DFT results

[r²SCAN] ScBO3 (space group C2/c): self-trapping energy of the hole polaron = 0.84 eV, hole polaron level above the VBM = 2.63 eV
[HSE06] Er4ReHO3(C2O4)2(HPO3)3·8H2O (space group No. 1) (remark: 4f levels left out): bandgap calculated with spin–orbit coupling (SOC) = 2.43 eV
[r2SCAN+rVV10, against HSE06's band edges] Hg3Te2IBr (space group C2/m), Na on Hg's site: deepest defect transition level, from the nearer of the VBM and CBM = 0.85 eV, dopant acceptor ionization energy E_A − E_V = 0.85 eV
[PET-MAD] ThRhAs (space group P63/mmc), (11-20) surface: E_ads(N2, molecular) (MLIP energies and geometries) = -0.62 eV
[r2SCAN+rVV10] Rh3B2Bi (0001) surface (space group No. 187): surface energy = 1.00 J/m2
[VASP (PBE, half hole)] Si–Si dimer with its dangling bonds capped by –H (left) and –CH3 (right): Si 2p core-level shift of the right atom = 0.37 eV
[r²SCAN] AlAsO4 (space group Cmmm): ΔH_f = -2.17 eV/atom [lab value: AlAsO4 (P3121): formation enthalpy = -1431.1 kJ/mol (298.15 K)]
[our DFT code (PBE-D3)] ZIF(Be) with Cl at each of ligand sites 2, 4 and 5: refractive index = 1.539, ε_s = 2.62, largest included sphere D_i = 8.19 Å
[r2SCAN+rVV10] In3SnBr5 (103) surface (space group No. 11): surface energy = 0.16 J/m2
[r²SCAN] MgWO3 (space group No. 2): ΔH_f = -2.40 eV/atom
[our DFT code (r2SCAN)] 10^19 cm⁻³ Cd-doped AlAs from growth at 400 °C and anion share 1: log10 p (cm^-3) = 18.33, solid solubility as log10(atoms/cm³) = 17.02, chemical-potential supersaturation = 0.475 eV
[r²SCAN] IrPtSi3 (space group Pnma): ρ = 10.16 g/cm3, energy relative to competing phases = 104 meV per atom, atomization energy per atom = 5.89 eV/atom, density of states at the Fermi energy = 0.30 per eV per atom
[r²SCAN] BaSc2Ti3Ru4 (001) surface (space group No. 129): surface energy = 0.37 J/m2
[r²SCAN] Nd3CuAl5 (space group No. 164): ρ = 5.60 g/cm3, energy relative to competing phases = 12 meV per atom, density of states at the Fermi energy = 0.49 per eV per atom
[PBE] ThRh3 (space group Pm-3m), (100) surface: surface energy = 1.92 J/m2
[r²SCAN] InAlO3 (space group No. 194): ρ = 5.80 g/cm3, energy relative to competing phases = 32 meV per atom, atomization energy per atom = 5.45 eV/atom